Compound, Space group, Case, Method, Result
sulphotsumoite (Bi3STe2), -, cadmium interstitial defect (Cd_i), "the study of a defect (r²SCAN+rVV10, against HSE06's band edges)", "defect formation energy for a midgap Fermi level, minimized over the allowed atomic chemical potentials 1.08 eV; interstitial E_f at EF = Eg/2 (elemental chemical potential) 0.25 eV"
ordered Ga0.75Al0.25P, "P-43m, no. 215", zinc replacing aluminum (ZnAl), "the study of a defect (r²SCAN, against HSE06's band edges)", "defect formation energy for a midgap Fermi level, minimized over the allowed atomic chemical potentials -0.04 eV"